{"formula": "Cu2SiS3", "sg": "Cmc21, No. 36", "case": "+1% [100] uniaxial strain", "xc": "SG4", "volume [Å³ per atom]": 17.1}
{"formula": "PNO", "sg": "Cc, No. 9", "case": "(001) biaxial strain, ε = +1%", "xc": "LDA", "volume [Å³ per atom]": 12.0}
{"formula": "KPbTlBr6", "sg": "P312, No. 149", "xc": "HSE06", "volume [Å³ per atom]": 39.3}
{"formula": "SrCdZn2In", "sg": "Imm2, No. 44", "xc": "r²SCAN", "volume [Å³ per atom]": 23.6}